According to HSE06, CeCl2F6 [I-42m] has a calculated least direct gap of 1.82 eV.